Computed values

compound	space group	case	method	remark	result
interstitial H near the interface of orthorhombic Hf0.5Zr0.5O2(100) on amorphous SiO2	-	6.4 Å into the amorphous SiO2 from interface 1, bonded to 1 O at charge +1, bonded to 1 Si at charge -1	TASK	one site in one model; a metastable level in HSE06; the H stays a proton, with its electrons on the stack's own atoms; its depth differs with its charge; the same calculation in HSE06 missed its lab check	ε(0/-1) above the valence band of orthorhombic-phase Hf0.5Zr0.5O2 3.39 eV
bare Ru(0001)	-	one impact of a neutral 50 eV Ar atom, incident along the normal, on a line that passes 1.49 Å from Ru at the top and 1.54 Å from Ru at the top, slab at 0 K	r²SCAN molecular dynamics	one trajectory, not a mean	final translational energy E_f of scattered Ar 4.80 eV; percentage of initial kinetic energy retained by the reflected argon 9.6 %; exit angle of the scattered Ar from the surface normal 4 degrees; change in flight direction of the Ar projectile on reflection 176 degrees
amorphous In-Zn oxide (In:Zn = 1:5)	-	O atom (bonded to 4 Zn at 1.97 to 2.16 Å), defect-free, quenched sample 4	LAK on r²SCAN geometries	such values missed their lab check; a learned potential made the glass	¹⁷O QCC (C_Q) -1.71 MHz
gas-phase oxidative addition Ir(hfac)(CO) + CH3CH2I → Ir(C2H5)(hfac)I(CO)	-	hfac: hexafluoroacetylacetonate	transition-state theory with Eckart tunneling on r²SCAN-D4//ωB97X-D3(BJ)	the same calculation in ωB97M-V missed its lab check on rates; overstated, as the saddle lies below the reactants; may be far slower at low pressure; backside and radical paths weren't searched	log10 of the bimolecular rate constant in cm³/(molecule·s) at 100 °C (high-pressure limit) -9.7; log10 of the bimolecular rate constant in cm³/(molecule·s) at 200 °C (high-pressure limit) -9.6; log10 of the bimolecular rate constant in cm³/(molecule·s) at 300 °C (high-pressure limit) -9.6; log10 of the bimolecular rate constant in cm³/(molecule·s) at 400 °C (high-pressure limit) -9.7
TS of the protolysis RhF6(g) + CH3CH(CH3)OH(g) → Rh(CH3CH(CH3)O)F5(g) + HF(g)	-	doublet path	ωB97X-D3(BJ)	spin-contaminated	r(Rh–F) for the bond being broken 2.20 Å; breaking-bond Rh-F MBO 0.28; r(H–O) for the bond being broken 2.09 Å; breaking-bond H-O MBO 0.00; interatomic distance R(Rh-O) of the incipient bond 2.35 Å; Mayer bond order of the forming Rh-O bond 0.33
zinc-blende gallium arsenide	F-43m, #216	Cu_Ga-Sn_Ga associate, charge -1	DFT-r2SCAN	-	mean Bader charge on 4 Ga atoms at 5.2 Å from the defect centre 0.66 e; Bader partial charge q on one gallium atom lying 5.9 Å from the defect center 0.66 e
ZnSe (F-43m) at 6.25% Cl occupancy of the Se site (1.4×10²¹ Cl atoms per cm³)	-	periodic array of neutral dopants, at the undoped r2SCAN lattice	DFT-r2SCAN	the same calculation in HSE06 missed its lab check	relative SOC correction to m_opt for the undoped host with rigid bands at the same electron concentration n 0.0 %
gaseous SbH(tBu)2	-	name: bis(tert-butyl)hydridoantimony	binary-encounter-Bethe (BEB) theory on Hartree-Fock orbitals with an ωB97M-V threshold	not checked against measurements	ionization rate constant Kiz for Maxwellian electrons at Te = 2 eV 9.7e-16 m³/s; ionization rate constant Kiz for Maxwellian electrons at Te = 3 eV 6.4e-15 m³/s; ionization rate constant Kiz for Maxwellian electrons at Te = 5 eV 3.8e-14 m³/s; ionization rate constant Kiz for Maxwellian electrons at Te = 10 eV 1.9e-13 m³/s
diamond cubic silicon	-	Br_Si center, charge +2, 1 unpaired electron, no free-carrier scattering, 1e20 defects/cm³, 300 K, relaxation-time approximation	r²SCAN + T-matrix and Boltzmann transport	this method missed its lab check on dopants that give free carriers; leaves out scattering by the defect's spin or reorientation; rough, as an atom is too loosely held to be harmonic	phonon frequency at 50% thermal conductivity accumulation 1.9 THz; phonon mean free path at 50% cumulative thermal conductivity 110 nm
HF-induced splitting of Si(OH)2F-OSi(OH)3 (SiO2 model cluster) at its Si–O bond under aqueous conditions	-	4 further explicit waters, etchant at 1 mol/L, associative path	LC-ωPBE-D3(BJ)/SMD//B3LYP-D4	this method missed its lab check; the change with temperature is unreliable	log10 of the Eyring rate constant per bond (s⁻¹) at 80 °C and 1 M etchant 4.0
C diffusion along the coincidence interface of Ru(0001) with β-Si3N4(0001)	-	matched at 25:3 surface cells, rotated by 30°, Si3N4 strained by 2.6% and 2.6%	DFT-r2SCAN	this method missed its lab check; an idealized interface	carbon interstitial migration energy in the [2-1-10] direction 1.51 eV; carbon interstitial migration energy in the [01-10] direction 1.51 eV
gaseous WH	-	name: tungsten monohydride	binary-encounter-Bethe (BEB) theory on Hartree-Fock orbitals with an ωB97M-V threshold	not checked against measurements; its ionization threshold is unsure	total ionization cross section at an incident electron energy of 8 eV 0.0126 Å²; total ionization cross section at an incident electron energy of 10 eV 0.766 Å²; total ionization cross section at an incident electron energy of 12 eV 1.78 Å²; total ionization cross section at an incident electron energy of 15 eV 3.30 Å²
Ge on Si's site near the interface of SiO2 on Si0.75Ge0.25(110) strained to Si	-	0.6 Å into the amorphous SiO2 from interface 1, at a site bonded to 4 O	TASK	one site in one model; shallow levels aren't counted	stable charge state for EF from EV to EC in Si0.75Ge0.25 0.00 e
adsorbate-free (111) surface of CoSi2 with Si/Co/Si as its top three atomic layers	-	C atom (bonded to 3 H and C; one of 3 alike) of intact adsorbed tBuOH, coverage 0.91 per nm²	r²SCAN on r²SCAN+rVV10 geometries	the hole is probably overscreened in this small cell	final-state partial charge on C from Bader analysis, including the charge of the core hole -1.13 e; core-hole-induced increase in the adsorbate's Bader electron count (overestimates CT) 0.29
bare W(110) slab	-	C atom (in C8H21N2Si; bonded to 3 H and C; one of 3 alike) of reacted SiH2(NEt2)2 (split into C8H21N2Si (on W) and H (on W)), coverage 0.67 per nm²	r²SCAN ΔSCF on r²SCAN+rVV10 geometries	not checked against measurements; other products may be lower	initial-state part of the C 1s shift (relative to C bonded to 3 H and C in gaseous SiH2(NEt2)2, after adding the adsorbate-free surface's work function) 1.39 eV
p(2×2) asymmetric-dimer reconstruction of clean Ge(100)	-	surface Ge atom (bonded to 3 Ge, and to Ge of the adsorbate; 0.4 Å below the adsorbate-free surface's top heavy atom) beside reacted GeCl4 (split into Cl2Ge (on Ge) and 2 × Cl (on Ge)), coverage 0.78 per nm²	r²SCAN ΔSCF on r²SCAN+rVV10 geometries	its lab check passed, but had no case like this; a 3p hole stands in for the 3d one; other products may be lower	BE(Ge 3d5/2) relative to E_vac of the surface prior to adsorption (single-line experimental calibration) 33.74 eV; EB(Ge 3d5/2) − EB(substrate Ge 3d5/2) -0.06 eV; initial-state contribution to the Ge 3d5/2 core-level shift relative to the substrate peak -0.08 eV; final-state (screening) contribution to the Ge 3d5/2 binding energy shift from the substrate line 0.02 eV